First-principles data

Compound & Symmetry & Theory & Shortest distance between cobalt and a neighbouring atom [angstrom] \\
\hline
monoclinic CoAsO$_4$ & C2/m, #12 & r2SCAN+rVV10 & 1.898 \\